layered hexagonal (held flat) ZnO with Mg on 66.7% of the cation sites, clamped to the wurtzite phase's (0001) plane at 0% biaxial strain, one quasi-random Mg32Zn16O48 cell by r2SCAN+rVV10 → effective coordination number of Mg 4.0, mean bond length of Mg 1.925 Å, effective coordination number of Zn 3.5, mean bond length of Zn 1.910 Å, effective coordination number of O 3.8, mean bond length of O 1.921 Å
Ca/Zr co-substituted wurtzite AlN with cation-site fractions of 16.7% Ca and 16.7% Zr, (0001) film, ε_xx = ε_yy = +1%, single SQS cell (Al₃₂Ca₈Zr₈N₄₈) by DFT-r2SCAN (remark: not checked against measurements) → static permittivity perpendicular to c (at fixed strain) 10.39, static permittivity along c (at fixed strain) 14.03
adsorbed Mo monomer on C-modified Co(0001) (¼ ML C) by r2SCAN+rVV10 (remark: this method missed its lab check on metal adatoms; a lower site may have been missed; the adatom is metastable, as it's lower once it enters or rearranges the surface; the added element's arrangement is assumed) → adsorption energy from the free atom (negative if bound) -6.101 eV
Et2S adsorbed on α-cristobalite SiO2(101) with 4.9 single silanols per nm², adsorbed without dissociation, 0.61/nm² by r2SCAN+rVV10 (remark: this method missed its lab check) → adsorption energy (negative if bound) -0.75 eV
reaction MoH₂Cl₃(g) → MoH₂Cl₂(g) + Cl(g) by ωB97M-V//ωB97X-D3(BJ) (remark: not checked against measurements) → bond dissociation energy at 0 K 3.22 eV
isolated neutral K–Mo diatomic system, zero of energy at infinitely separated atoms, lowest electronic state obtained by scalar-relativistic MP2 (remark: not checked against measurements; less sure, as one determinant describes the pair poorly) → interaction energy (2.2 Å apart) 1.802 eV, interaction energy (2.4 Å apart) 0.857 eV, interaction energy (2.6 Å apart) 0.260 eV, interaction energy (2.8 Å apart) -0.105 eV, interaction energy (3 Å apart) -0.311 eV
gaseous WF5⁻, triplet, anion of: tungsten pentafluoride by ωB97X-D3(BJ) → shortest W-F distance (center to ligand) 1.903 Å, longest W-F distance (center to ligand) 1.936 Å, smallest F-W-F angle 80 degrees, largest F-W-F angle 170 degrees
corundum (Al₂O₃), P-on-Al substitution (P(Al)), charge -3, spin 1/2, about C1 symmetry, nucleus: O with 3 Al at 1.77 to 1.83 Å, 2.38 Å from the atom with the most spin by DFT-HSE06 (remark: this charge is never the stable one) → net p spin on the atom (in its PAW sphere) 0.059 electrons
gaseous BF2(NH2), name: aminodifluoroborane by B2GP-PLYP-D3(BJ)//ωB97X-D3(BJ) (remark: not checked against measurements) → adiabatic ionization energy 10.91 eV
gas-phase reaction InH2Et → InH + C2H6 by transition-state theory on r2SCAN-D4//PBE0-D3(BJ) (remark: not checked against measurements) → log10 of the high-pressure rate constant in s⁻¹ (200 °C) -9.8, log10 of the high-pressure rate constant in s⁻¹ (300 °C) -5.7, log10 of the high-pressure rate constant in s⁻¹ (400 °C) -2.9
Al(CH₃)F₂ on Al/Ir-terminated IrAl(110) by detailed balance with unit sticking on r2SCAN+rVV10//rev-vdW-DF2 (remark: the same calculation in rev-vdW-DF2 missed its lab check on binding energies) → log10 of the desorption rate constant in s⁻¹ (200 °C) -6.0, log10 of the desorption rate constant in s⁻¹ (300 °C) -1.9, log10 of the desorption rate constant in s⁻¹ (400 °C) 0.9
gaseous SnMe3(OiPr) by PBE0-D3(BJ) → dipole moment 1.85 D, HOMO energy -6.96 eV, calculated HOMO-LUMO gap 6.53 eV, zero-point energy 539.4 kJ/mol, standard entropy at 298 K 499 J/(mol K), harmonic wavenumber of the strongest infrared band 778 cm-1
a-InGaZnO₄ at a low density of 4.75 g/cm³, Zn atom (neighbours O at 1.81, 1.83 and 2.15 Å; nearest metal Ga at 3.22 Å; 4.5 Å from the defect) at an O vacancy (charge +1; the missing O was bonded to 3 In and 1 Ga; nearest metals In at 2.3 Å, Ga at 2.3 Å, In at 2.4 Å, In at 2.5 Å and In at 3.6 Å) by DFT-r2SCAN (remark: not checked against measurements; a learned potential made the glass; the isotropic part lacks core polarization; this form is never the stable one in HSE06) → isotropic ⁶⁷Zn hyperfine coupling -7.7 MHz, principal ⁶⁷Zn hyperfine value (smallest in size) -7.0 MHz, principal ⁶⁷Zn hyperfine value (middle in size) -7.7 MHz, principal ⁶⁷Zn hyperfine value (largest in size) -8.3 MHz
gas-phase dissociative electron attachment e⁻ + Hf(NMe2)3(OiPr) → Hf(NMe2)3 + OiPr⁻ by r2SCAN-D4//ωB97X-D3(BJ) (remark: not checked against measurements) → thermochemical threshold energy at 0 K 3.47 eV
gas-phase abstraction Cu(iPr-amd) + CH3 → Cu(CH3CH(CH3)NC(CH2)NCH(CH3)CH3) + CH4, iPr-amd: N,N'-diisopropylacetamidinate by ωB97X-D3(BJ) → activation entropy at 298 K and 1 bar (from separated reactants, doublet path) -141.1 J/(mol K), zero-point contribution to the activation enthalpy (from separated reactants, doublet path) -2.5 kJ/mol
lanthanum- and gallium-doped Pca2_1 ZrO₂ with the two dopants on 6.25% and 6.25% of the cation sites respectively and 3.12% of the O sites vacant for charge compensation, fully relaxed, one Zr₂₈La₂Ga₂O₆₂ special quasirandom structure (SQS), single-domain, x_1 along the long axis and x_3 along P, with P referenced to fluorite by DFT-PBEsol (remark: not checked against measurements; the polar phase is strongly distorted) → piezoelectric constant d33 0.1 pm/V, piezoelectric constant d31 24.2 pm/V, piezoelectric constant d32 -23.9 pm/V, piezoelectric constant d15 0.4 pm/V, piezoelectric constant d24 21.1 pm/V, piezoelectric constant d33,f of a clamped film (along c) -2.33 pm/V
thermal ALD, film: NbSi₂, starting surface: NbSi₂(101̄2), Si-terminated, pulse sequence: NbF₅, SiH₂I₂, doses: 10 Pa for 2 s then 100 Pa for 10 s, with 5 s purges by a mean-field microkinetic model on rev-vdW-DF2 (worse than guessing on published processes) (remark: this model missed its lab check; depends on steps whose barriers are unknown; some by-products' volatility is assumed; saturation is unsure, as dense layers rebuild the surface; by-products leave only because the model's crowding weakens their binding; self-limited growth; the amount may depend on the film's assumed reach) → net Nb growth per cycle (300 °C) 4.2 atoms/nm², net Si growth per cycle (300 °C) 8.4 atoms/nm², net Nb growth per cycle (400 °C) 4.6 atoms/nm², net Si growth per cycle (400 °C) 9.2 atoms/nm²
Al₂Cu (space group I4/mcm, tetragonal), Ru-on-Cu substitution (Ru(Cu)) by optB86b-vdW on r2SCAN geometries (remark: not checked against measurements) → solution energy (against bulk Ru and bulk Cu) -0.79 eV
erbium-doped AlN, hexagonal BN-like polymorph with planarity enforced, 25% cation-site doping, zero external stress, random alloy modelled by one Al₃₆Er₁₂N₄₈ SQS by DFT-PBEsol (remark: not checked against measurements) → energy relative to the wurtzite phase 182.8 meV per formula unit
the aqueous cleavage of the Si-N bond of Si(NH2)(OH)2-NH2 (a cluster model of silicon nitride) by water, 3 further explicit waters, in pure water, associative path by r2SCAN-D4/SMD//B3LYP-D4 (remark: this method missed its lab check) → Gibbs energy of the reactant complex relative to the separated reactants (25 °C) -0.6 kJ/mol, Gibbs energy of the first transition state relative to the separated reactants (Si-O forms, 25 °C) 44.4 kJ/mol, Gibbs energy of the first intermediate relative to the separated reactants (adduct, 25 °C) 41.2 kJ/mol, Gibbs energy of the second transition state relative to the separated reactants (H transfer, 25 °C) 38.3 kJ/mol, Gibbs energy of the second intermediate relative to the separated reactants (adduct, 25 °C) 37.2 kJ/mol, Gibbs energy of the third intermediate relative to the separated reactants (adduct, 25 °C) -16.1 kJ/mol
Cu₂O(100) with bridging OH at an areal density of 5.6/nm², standing in for copper's native oxide, tetraisopropoxohafnium adsorbed, lateral cell area: 1.43 nm² by transition-state theory on rev-vdW-DF2//r2SCAN+rVV10 (remark: not checked against measurements; crowded by its periodic images; includes a rearrangement of the surface) → Arrhenius activation energy of molecular desorption (250 °C) 1.27 eV, log10 of the rate constant of molecular desorption in s⁻¹ (150 °C) 7.5, log10 of the rate constant of molecular desorption in s⁻¹ (250 °C) 10.4, log10 of the rate constant of molecular desorption in s⁻¹ (350 °C) 12.3
ZrAl₃ (space group Pm3̄m, cubic), Al interstitial (Alᵢ), lowest-energy non-dumbbell interstitial found, in an open site by DFT-r2SCAN → relaxation volume (108-site supercell) 21.3 Å³
RP-type layered perovskite Ca₂ZrO₄, stress-free, space group Pbca, the ideal Ruddlesden-Popper cell's axes a ≤ b by PBEsol on r2SCAN+rVV10 geometries (remark: this method missed its lab check) → optical permittivity along a 4.21, optical permittivity along b 4.21, optical permittivity along c 4.10
gas-phase dissociation Al(iBu)2 → Al(iBu) + iBu by ωB97M-V//ωB97X-D3(BJ) (remark: not checked against measurements) → bond dissociation energy at 0 K 1.68 eV